Simulation summary

C on Si's site near the interface of SiO2 on Si(001), 3.8 angstroms inside the silicon from interface 1
functional: r2SCAN
remark: one site in one model; shallow levels aren't counted
stable charge across the gap of Si: 0.00 e